DFT results

## hexagonal AlCa$_{3}$Na$_{3}$As$_{4}$ (space group P6$_{3}$mc)
r2SCAN+rVV10 results
crystal density: 3.15 g/cm^3
signed distance to the hull of all other phases (positive above): -35 meV/atom
E$_{coh}$: 3.41 eV per atom

## cubic AlRh$_{2}$Sc (space group Fm$\bar{3}$m)
r2SCAN results
shear modulus μ: 95.8 GPa
Young's modulus E: 244 GPa

## RbK4IO6 (space group Cm)
r2SCAN results
mass loss as O$_{2}$ in the first decomposition step: 13.8 %

## monoclinic TiFeCsO$_{4}$ (space group Cc)
r2SCAN results
formation energy per atom: -2.47 eV per atom

## tetragonal AlLiS$_{2}$ (space group P4$_{1}$2$_{1}$2)
r2SCAN+rVV10 results
V/N: 20.2 Å³ per atom

## Al2Mo3O12 (space group R-3c)
G₀W₀@r2SCAN results
theoretical difference between the direct and fundamental G0W0 band gaps without excitonic effects: 0.04 eV

## tetragonal PtMgBr$_{4}$ (space group P$\bar{4}$2c)
HSE06 results
theoretical E$_{g}$^dir: 2.40 eV
crystal density: 4.86 g/cm^3
signed distance to the hull of all other phases (positive above): 98 meV/atom

## rhombohedral VKF$_{6}$ (space group R$\bar{3}$)
r2SCAN+rVV10 results
magnetization M: 0.00 Bohr magnetons per atom